crystal & symmetry & method & result \\
\hline
Cd$_2$MoO$_7$Se & P2$_1$ & r²SCAN & heat of formation -1.55 eV per atom \\
ZnZr6N4 & Cmcm & r²SCAN & incompressibility 194 GPa \\
Rb4Hf3S14 & C2/c & HSE06, with r²SCAN's spin-orbit correction & theoretical band gap energy E$_g$ of the photodiode material 2.85 eV \\
zinc-blende MgSe & F-43m & ensemble Monte Carlo (on r²SCAN's valleys corrected by HSE06) & v$_{drift}$ (electrons, F = 100 kV/cm) 1.73 10⁷ cm/s \\